| Formula | Symmetry | Method | Formation enthalpy [eV atom⁻¹] |
|---|---|---|---|
| Ca2Au15Bi2 | R-3m | DFT (r2SCAN) | -0.3 |
| Ba2PmMoO6 | C2/m | r²SCAN+U | -3.0 |
| AuIn2Ga2 | P4/mbm | DFT (r2SCAN) | 0.0 |
| Rb2CeMnO4 | P2/m | r²SCAN+U | -2.4 |
| RaPb5Br12 | C2/m | r²SCAN+rVV10 | -1.2 |
| Tl5CmS4 | C2/m | r²SCAN+rVV10 | -0.9 |
| CoSbSe | P2/m | DFT (r2SCAN) | -0.2 |
| Mg3Pd | Pmmn | DFT (r2SCAN) | -0.4 |
| Cu3TaS4 | Pmn21 | DFT (r2SCAN) | -0.7 |
| Sr2Cu3AuSn4 | P-4m2 | DFT (r2SCAN) | -0.4 |
| C9H6BrClS | P21/c | r²SCAN+rVV10 | 0.0 |
| SbSeCl9 | P21/m | r²SCAN+rVV10 | -0.8 |